Computed values

| compound | symmetry | case | theory | metastable transition level above valence band (0/-1) [eV] | metastable transition level above valence band (-1/-2) [eV] |
|---|---|---|---|---|---|
| monoclinic HfO2 | P21/c | F on O's site next to La on Hf's site | DFT-r2SCAN | 4.76 | 4.70 |